Computed values

With MS1, we obtain for BaPtSn2Si in I4mm a density of states N(E) averaged over approximately E_F ± 0.2 eV of 0.291 states/eV per atom.